DFT results

Task: estimate the HSE06 result for a silicon interstitial in ordered Hf0.5Zr0.5O2 (P2_1, monoclinic) (an ordered alloy) (remark: the guest may have taken a host atom's site).
Answer: nearest-neighbour distance d_NN of Si (neighbour: Zr), charge -4 2.43 Å

Task: estimate the r2SCAN result for a Si dangling bond (backed by three O) with added O near the interface of SiO2 on Si(001) (3.1 Å into the amorphous SiO2 from interface 1) (remark: one site in one model; the site was built around H, so may be tight; a lower structure may be missing; the defect moves or rebonds away from this site; not checked against measurements).
Answer: ΔE_pass (molecular O2 reference, E_F at Si midgap, negative if exothermic) -4.01 eV and passivation reaction energy (negative if exothermic) from H2O, releasing H2 (Fermi level at mid-gap of Si) -1.53 eV

Task: estimate the LAK on r2SCAN geometries result for a Ga atom (neighbours O at 1.80, 1.82, 1.85 and 1.90 Å; nearest metal Ga at 3.00 Å; 3.07 Å from the defect) at interstitial H (charge 0; as unbonded H; nearest metals Ga at 2.2 Å, Ga at 2.9 Å, Ga at 3.0 Å, Ga at 3.1 Å and Ga at 3.1 Å) in a-InGaO (In:Ga = 1:5) (remark: a learned potential made the glass; this form is never the stable one in HSE06).
Answer: s contribution to the local spin moment in the PAW sphere -0.001 electrons, atomic p spin population (PAW sphere) -0.001 electrons and d spin density integrated over the atom's PAW sphere 0.000 electrons

Q: What does r2SCAN-D4//ωB97X-D3(BJ) give for dissociative electron ionisation of an isolated BBr molecule into B⁺, neutral Br and 2 outgoing electrons (remark: not checked against measurements)?
A: The thermochemical threshold E_th(0 K) is 13.20 eV.